DFT results

crystal  method  depth of the first electron [eV]  optical depth of the first electron [eV]  binding energy [eV]
threefold F beside Si in polar HfO2 at Δμ(O) = −3 eV  VASP (PBEsol, Makov-Payne)  0.544  2.37  0.195